1. Ni3Si (space group Pm-3m), Br at a vacancy trap on the Si sublattice, Br at a site neighboring 12 Ni: PBEsol on rescaled r2SCAN geometries (remark: not checked against measurements; the small cell strains the interstitial, raising its energy) interstitial Br–vacancy binding energy without zero-point correction (positive = attractive) 6.89 eV, Br–vacancy binding energy (relative to interstitial Br, positive for attraction, with r2SCAN ZPE correction) 6.90 eV